Simulation summary

According to r2SCAN, Ta substituting for Ti in MoSi2-type Ti2Pd (I4/mmm) (1 in 18) has a lattice constant a of 3.104 Å, a lattice constant c of 9.972 Å, a mean distance from the doped site to its 14 nearest neighbours of 2.945 Å and a change in volume per atom of 0.511 %.